Computed values

dissociation of adsorbed RhCl2 into adsorbed RhCl and Cl on AlCl-precovered Al/Rh-terminated RhAl(110) (5.9 AlCl/nm²), A = 1.01 nm²
functional: RPBE//rev-vdW-DF2
remark: this method puts whole depositions too far uphill; the layer rearranges into a higher form than its reference, and a lower one may exist; an adsorbed state may be short-lived
reaction energy (each species adsorbed separately): -2.83 eV

F-containing O vacancy near the interface of Al2O3 on an As-terminated GaAs(001) surface, 1.8 Å inside the amorphous Al2O3 layer from interface 1, the top As-terminated (001) GaAs face
functional: HISS
remark: one site in one model; includes a wider rearrangement of the stack; its depth differs with its charge; not checked against measurements
passivation reaction energy (negative if exothermic) exchanging atoms with F2 molecules (Fermi level at mid-gap of GaAs): -4.97 eV
passivation reaction energy (negative if exothermic) from HF, releasing 1/2 H2 (Fermi level at mid-gap of GaAs): -1.93 eV

(CH3)2NNH2(ads) → CH3N(CH2)NH2(ads) + H(ads) on Ir(111) at a CH2CHCH2 precoverage of 2.9 nm⁻², A = 1.03 nm²
functional: r²SCAN+rVV10//rev-vdW-DF2
remark: the same calculation in rev-vdW-DF2 missed its lab check on clean surfaces' barriers; the layer rearranges into a higher form than its reference, and a lower one may exist
activation barrier from the adsorbed reactant: 0.61 eV
energy of the transition state less that on the clean surface, both relative to the gas: 0.66 eV

bixbyite indium(III) oxide (No. 206), In vacancy next to substitutional Zn on the In site, minimum-energy configuration at every charge state
functional: HSE06
remark: the supercell may bias an open shell's anisotropy; not checked against measurements
slope of the formation energy with tensile biaxial strain in the (001) plane (charge -1, Fermi level at the valence band top, minimum over orientations): -23 meV/%
slope of the formation energy with tensile biaxial strain in the (001) plane (charge -1, Fermi level at the valence band top, maximum over orientations): 49 meV/%
slope of the formation energy with tensile strain under uniaxial stress along [110] (charge -1, Fermi level at the valence band top, minimum over orientations): -44 meV/%
slope of the formation energy with tensile strain under uniaxial stress along [110] (charge -1, Fermi level at the valence band top, maximum over orientations): 78 meV/%

Al3Hf (No. 139), freestanding NW (wire axis ∥ [110], D = 0.56 nm), D0₂₂ structure, 8 atoms per repeat, Al6Hf2, 300 K, current along the wire axis
functional: r²SCAN
remark: not checked against measurements; partly reconstructed from the ideal cut; magnetic here, unlike the bulk, perhaps spuriously; functionals differ widely on its moments
ballistic conductance: 2.31 G₀
ballistic conductance per cross-sectional area: 0.729 ×10¹⁵ S/m²
ratio to the bulk's ballistic conductance per area: 1.57
ratio to the bulk's conductivity (at the same constant relaxation time): 1.76
share of the ballistic conductance in the majority spin channel: 78 %

bixbyite-structure Y2O3(111) surface hydroxylated with 3.1 bridge-bonded OH per nm², reaction O-H* + SiH3(NiPr2) → O-SiH3* + HNiPr2 (first ligand exchange), surface supercell of 1.94 nm²
functional: r²SCAN+rVV10
length of the new Si-O bond in the product: 1.73 Å

amorphous multicomponent oxide with In, Ga and Zn cations in a mole ratio of 3:1:2, O atom (bonded to 3 In and 1 Zn; 2.38 Å from the defect) at an O vacancy (charge +2; the missing O was bonded to 2 In, 1 Ga and 1 Zn; nearest metals In at 1.9 Å, Ga at 2.0 Å, In at 2.6 Å, In at 2.9 Å and Zn at 3.2 Å)
functional: r²SCAN
remark: not checked against measurements; a learned potential made the glass; includes a lasting rearrangement of the glass; without the cell's charged background, about 0.2 eV higher per unit of positive charge; with the core hole its sign may differ
initial-state O 1s binding-energy shift (relative to its element's mean in the defect-free film): 0.43 eV
initial-state O 1s binding-energy shift (relative to the same atom without the defect): 0.47 eV

gaseous SbCl2(OEt), name: dichloro(ethoxo)antimony
functional: binary-encounter-Bethe (BEB) theory on G0W0 levels//ωB97X-D3(BJ)
remark: not checked against measurements
total electron-impact ionization cross section at 100 eV: 17.9 Å²
total electron-impact ionization cross section at 200 eV: 13.9 Å²
total electron-impact ionization cross section at 500 eV: 8.03 Å²
total electron-impact ionization cross section at 1000 eV: 4.83 Å²

BN (F-43m), interstitial H, net spin 0 μB at charge +1 and 1 μB at charge 0
functional: HISS
remark: such values missed their lab check
vertical emission energy if radiative (electron capture at charge +1): 1.15 eV
vertical photoionization energy (electron release from charge 0): 3.14 eV
vertical emission energy if radiative (hole capture at charge 0): 3.52 eV
vertical photoionization energy (hole release from charge +1): 5.50 eV

ferroelectric orthorhombic hafnia, substitutional Ti on the Hf site next to substitutional C on the O site, charge +1, spin 1/2, on the O site with 3 Hf at a mean 2.10 Å, about C1 symmetry, nucleus: Hf with 7 O at 2.09 to 2.27 Å, 3.11 Å from the atom with the most spin
functional: PBEsol on HSE06 geometries
remark: this charge is never the stable one; the electron may be partly the host's own
net spin on the atom (in its Voronoi cell): 0.011 electrons

heavily Zn-doped GaAlAs2 (P-4m2) with 3.12% substitution on the Ga sublattice (3.4×10²⁰ cm⁻³), ordered alloy, periodically repeated neutral dopants, lattice constants fixed at the undoped r2SCAN values, no SOC
functional: LAK on r²SCAN geometries
remark: the same calculation in HSE06 missed its lab check
optical effective mass along c (undoped host with as many holes in rigid bands): 0.482 m_e
optical effective mass perpendicular to c (undoped host with as many holes in rigid bands): 0.484 m_e

a shorted capacitor of wurtzite AlN (0001) between Pt(111) electrodes, 8 cation planes thick, fcc Pt strained to fit the film, abrupt single-domain model, with 1/3 N added for each outermost cation at its top interface, at the bottom electrode
functional: PBEsol on r²SCAN+rVV10 geometries
remark: the same calculation in r2SCAN+rVV10 missed its lab check; an electrode reconstructed; includes any change in the interface's bonding
change in the electron barrier on polarization switching (pointing away from the electrode minus toward it): -0.02 eV